First-principles data

[DFT-LDA] Ag4Ti2S2Te3Se [P1, No. 1]: theoretical energy gap = 0.00 eV
[TM] NaRb2TlF6 [R-3], -2.25% biaxial strain in the (0001) plane, other dimensions held: ΔE vs. the undeformed cell = 7.673 meV atom⁻¹, average in-plane stress (tensile positive) = -2.636 GPa